First-principles data

DFT-LDA predicts that In<sub>2</sub>Al<sub>3</sub>GaAs<sub>4</sub>P<sub>2</sub> [Cm] (remark: doubtful: it includes the strain energy of another functional's geometry) has a formation energy referenced to the P3m1 phases of InAl<sub>2</sub>As<sub>2</sub>P and InGa<sub>2</sub>As<sub>2</sub>P of -3.044 meV atom⁻¹.